RuCaF5 [C2/c]; PBE; formation energy from the elements: -2.56 eV/atom
BaPb2Bi [I4/mmm]; r2SCAN; formation energy from the elements: -0.52 eV/atom
TlFe2Te2 [Cmmm]; r2SCAN; formation energy from the elements: -0.15 eV/atom
NiNa2O2 [C2/m]; r2SCAN+rVV10; formation energy from the elements: -1.40 eV/atom
In3AgTe5 [P1]; HSE06; formation energy from the elements: -0.43 eV/atom
HfOF2 [Pnma]; r2SCANh; formation energy from the elements: -3.95 eV/atom
FeTlRb2F6 [Fm-3m]; r2SCAN+U; formation energy from the elements: -2.69 eV/atom
CaSiB2O6 [P1]; r2SCAN; formation energy from the elements: -2.88 eV/atom
V2TiC2 [R-3m]; r2SCAN; formation energy from the elements: -0.74 eV/atom
SrNi5GaP2 [Cmcm]; r2SCAN; formation energy from the elements: -0.65 eV/atom
InCd2AgSe4 [Pc]; r2SCAN+rVV10; formation energy from the elements: -0.61 eV/atom
Mn3Sn [Pm-3m]; r2SCAN; formation energy from the elements: -0.06 eV/atom